Crystal  Symmetry  System  Theory  Remark  Result
alpha-quartz SiO2  P3221, No. 154  point defect C_i, total magnetic moment 0 μB for q = 0 and 1 μB for q = -1  r²SCAN  one vibration describes it poorly; such values missed their lab check  dimensionless Huang–Rhys coupling constant S for the defect relaxing in charge state 0 from its charge -1 geometry 76; effective phonon energy at charge 0, 0/-1 configuration coordinate 25 meV; dimensionless Huang–Rhys coupling constant S for the defect relaxing in charge state -1 from its charge 0 geometry 39; effective phonon energy at charge -1, 0/-1 configuration coordinate 36 meV; 0 K emission peak width (FWHM) for capture of a VBM hole by the -1 charge state 0.61 eV
monoclinic HfO2  P21/c  interstitial Ag, net spin 1 μB at charge +2 and 0 μB at charge +1  r²SCAN  one vibration describes it poorly; from an extrapolated curve; such values missed their lab check  dimensionless Huang–Rhys coupling constant S for the defect relaxing in charge state +2 from its charge +1 geometry 77